Formula, Space group, Method, Formation energy [eV/atom]
GdVO4, I41/amd, r²SCAN+U, -3.18
gamma-Na2Ti3Cl8, -, r²SCAN+rVV10, -1.93
calcium manganese tin oxide (CaMn2SnO6), P42/n, r²SCAN+U, -2.25
titanium palladium germanide (TiPdGe), P-62m, r2SCAN, -0.70
beryllium indium sulfide (BeIn2S4), I-42m, r2SCAN, -0.88
spinel Y2MgS4, Fd-3m, r²SCAN+rVV10, -2.19
lanthanum silicide (La3Si2), P4/mbm, PBEsol, -0.65
Sr3CaCl4F4, P4mm, r2SCAN, -3.58
defect chalcopyrite CdGa2Se4, I-4, r²SCAN+rVV10, -0.73
calcium molybdenum oxide (Ca3Mo2O7), Cc, r²SCAN+U+rVV10, -2.75
Na5SiP3, P21/c, r2SCAN, -0.55
Ba5OS4, I4, r2SCAN, -2.43
MnAl2Te4, I-42m, r²SCAN+rVV10, -0.54
Li2CaSiSe4, I-42m, r²SCAN+rVV10, -1.32
half-Heusler FeTiTe, -, r2SCAN, -0.41
CsCrN2, Fd-3m, r2SCAN, -0.57
Re-Co-Be compound ReCoBe, Imma, r2SCAN, -0.21
titanium telluride (Ti5Te8), C2/m, r²SCAN+rVV10, -0.86
BaGaSi5O2N7, P1, r2SCAN, -1.63
Tl2TeBr4, I4/mmm, r²SCAN+rVV10, -0.66
lithium cadmium iron fluoride (LiCdFeF6), P-31c, HSE06, -2.67
magnesium zinc selenide (MgZn3Se4), I-42m, HSE06, -1.00
Ca-Mg compound CaMg, Pm-3m, r2SCAN, -0.08
ruthenium tantalum oxide (RuTaO4), Cmmm, r2SCAN, -2.14
magnesium arsenide (MgAs2), I4122, r²SCAN+rVV10, -0.41
PS2, P21, r²SCAN+rVV10, -0.12
Sc-Fe-Ga compound Sc2Fe3Ga4, Cmc21, r2SCAN, -0.31
Gd2Ge2O7, P1, r2SCAN, -2.77
CuIn3Sb2Te2, P-4m2, r2SCAN, -0.30
CsK(OH)2, I4/mcm, r²SCAN+rVV10, -1.44
barium scandium gallium oxide (Ba6Sc2Ga4O15), P2/c, r2SCAN, -2.88
magnesium zinc selenide (Mg4ZnSe5), R3m, HSE06+D3, -1.28